The band of the antisymmetric N-C stretch of CH3 bonded to N (mixed with the rock of CH3 bonded to N; the lower in wavenumber of 2 such; one mode per cell) at the reacting site after the step O-H* + HfCp(NMe2)3 → O-Hf(NMe2)3* + CpH on α-cristobalite SiO2(101) surface with 4.9 single silanol groups per nm² (1.6 nm² cell) was studied in rev-vdW-DF2 (remark: the product may have lower forms), where its mean bond length ⟨r⟩ of the stretching bonds equals 1.472 Å.